First-principles data

* Ti2GaC (R3m): r²SCAN a 3.059 Å, c 20.20 Å, crystal density 5.402 g/cm³, mean NN distance 2.284 Å
* HgZn2Te3 (P3m1): r²SCAN softest optical mode frequency at q = 0 (negative if unstable) 24.15 cm⁻¹